Task: estimate the r2SCAN+rVV10 result for the reaction SiH2Cl2(g) → SiHCl2* + H* (dissociative adsorption; SiHCl2 goes to the C atom and H to the Si atom) at an atom of a step's edge and the lower terrace's nearest (bare C and bare Si) on bilayer-stepped 4H-SiC(0001), otherwise H-saturated (2.62 nm² cell).
Answer: d(Si–C) at the TS (bond formed) 3.49 angstrom, d(H–Si) at the TS (bond formed) 1.86 angstrom, d(Si–H) at the TS (bond cleaved) 1.58 angstrom and lower limit of the transition-state imaginary frequency 82 1/cm